formula	system	functional	remark	r(Cl-In) [Å]	vertical offset Δz from the highest non-H atom of the pre-adsorption surface [Å]
Ir(111) with one fcc-bound O atom per four top-layer Ir atoms (2×2 periodicity)	Cl atom (bonded to In) of intact adsorbed InCl3, coverage 0.98 × 10¹⁴ cm⁻²	r2SCAN+rVV10	partly dissociated, with a bond stretched by over 18%	2.30	3.2